Simulation summary

Within PET-OMat-S (machine-learned potential), Ba2AuN2 (C2/c) is found to have a VRH shear modulus G of 14.91 GPa, a polycrystalline Young's modulus (Hill) of 38.97 GPa, a Poisson's ratio (Voigt–Reuss–Hill average) of 0.306, a longitudinal wave speed cL in a polycrystal of 2.889 km/s, a S-wave velocity of the polycrystalline material of 1.526 km/s and an elastic-constant Debye temperature TD of 171.6 K. Within DFT (PBEsol), the (110) surface of CoNi2B (Cmcm) (7.8 Å film) is found to have an average distance from each atom to its closest neighbor of 1.970 Å, a height difference between the highest and lowest nuclei in the film of 6.836 Å and a minimum nearest-neighbour distance of 1.891 Å. Within r2SCAN+D3(BJ), Zr3TiO8 (P-43m) is found to have a calculated max. energy gap near EF of 3.937 eV and a calculated gap between the highest occupied and lowest unoccupied levels of 3.937 eV. a (11-20)-oriented Mg5SrP4 surface (P-3m1) (8.4 Å film) was studied in hybrid DFT (HSE06), where its surface energy γ equals 0.89 J/m^2.